Calculated properties

MgBe3O4 (Pm) was studied in GW (G0W0@PBE), where its computed E_g equals 8.21 eV. D88 pentatitanium trisilicide was studied in PBE+rVV10L, where its electronic DOS in a window of about ±0.4 eV centered on the Fermi energy equals 0.691 states/eV per atom. Within PET-OMat-S (machine-learned potential), YFeTe3 (Pm-3m) is found to have a single-crystal elastic constant C11 of 48.36 GPa, a single-crystal elastic constant C12 of 44.13 GPa and a single-crystal elastic constant C44 of -4.42 GPa. Within PBE+U, CrTi8Na2O19 (C2/m) is found to have a total magnetic moment per atom of 0.07 μB per atom.